DFT results

formula	symmetry	functional	ΔHf [eV atom⁻¹]
Rb2KAsCl3F3	Fmm2	SevenNet-l3i5+D3(BJ) (machine-learned potential)	-2.11
ordered In0.5Ga0.25Al0.25Sb0.5As0.5	Cm	GGA-PBE	-0.19